Calculated properties

[r²SCAN] Rb2CdSnTe4 (space group I-42m): density ρ = 5.07 g/cm^3, E_hull (compound itself excluded from the hull) = -26 meV atom⁻¹, cohesive energy per atom = 2.67 eV/atom